{"formula": "LaSb3Te6", "sg": "P21/m", "xc": "HSE06", "theoretical band gap [eV]": 0.8}
{"formula": "orthorhombic RaSbO2Cl", "sg": "Cmcm", "xc": "r2SCAN+rVV10", "volume [Å³/atom]": 22}
{"formula": "monoclinic Ba2SiSe3S", "sg": "P2_1/m", "xc": "r2SCAN+rVV10", "net moment [μB/atom]": 0.0}
{"formula": "double perovskite Sr2NiMoO6", "sg": "I4/m", "xc": "r2SCAN+U", "bulk modulus [GPa]": 152}